Calculated properties

free-standing rutile (P42/mnm) TiO2(101) slab with 6 cation layers, ε_xx = ε_yy = +2%, clean slab
functional: LDA on r²SCAN+rVV10 geometries
remark: not checked against measurements; these methods wrongly put other TiO2 phases below rutile
energy relative to the bulk rutile (P42/mnm) phase without strain: 402.9 meV per cation
energy of the equally strained crystal that it was cut from relative to the bulk rutile (P42/mnm) phase without strain: 51.4 meV per cation